Calculated properties

* S-for-Al substitution at the Σ5 (310)[001] symmetric tilt grain boundary in RhAl of CsCl type, most stable site, solute coverage of 1 atom per 0.84 nm²: DFT (r2SCAN) r_min(S–Rh) measured from the solute 2.36 Å, r_min(S–Al) measured from the solute 2.40 Å, Bader charge of the S solute -0.81 e, Voronoi volume of the S solute 14.5 Å³
* S at the Σ3 symmetric tilt boundary with (111) boundary plane and [1-10] tilt axis in fcc Rh, most stable site, solute coverage of 1 atom per 0.75 nm²: DFT (r2SCAN) r_min(S–Rh) measured from the solute 2.33 Å, Bader charge of the S solute -0.33 e, Voronoi volume of the S solute 13.6 Å³